Formula & Symmetry & Method & Permittivity at 633 nm (ε1) & Permittivity at 633 nm (ε2) \\
\hline
Ni5Ga2Te4 & P-3m1 & r2SCAN+rVV10 & -2.6 & 13 \\
Sc2Ni2Pd & P4/mbm & r2SCAN meta-GGA & -7.6 & 22 \\
ThAl2 & Fd-3m & r2SCAN meta-GGA & -11 & 33 \\
Ag2AsS2 & C2/m & r2SCAN meta-GGA & 5.2 & 3.6 \\